- Rh4Fe (I4/m): MACE-MPA-0 (machine-learned potential) (remark: not the ground state) lowest q = 0 optical phonon frequency ν_opt (minus sign if imaginary) 141.1 1/cm